DFT results

Q: What does hybrid DFT (HSE06) give for a-Ge₀.₃₇Te₀.₁₈₉Se₀.₄₄₁ (remark: a learned potential made the glass)?
A: The computed bandgap energy with band tails omitted is 1.740 eV.

Task: estimate the hybrid DFT (HSE06) result for amorphous Ge22Si10S68 (remark: a learned potential made the glass).
Answer: computed bandgap energy with band tails omitted 3.153 eV

Task: estimate the hybrid DFT (HSE06) result for amorphous As23Si16Sb12Te44.1Se4.9 (remark: a learned potential made the glass).
Answer: computed bandgap energy with band tails omitted 1.616 eV

Task: estimate the hybrid DFT (HSE06) result for a-Ge₀.₁₈Se₀.₆₅₆S₀.₁₆₄ (remark: a learned potential made the glass).
Answer: computed bandgap energy with band tails omitted 2.553 eV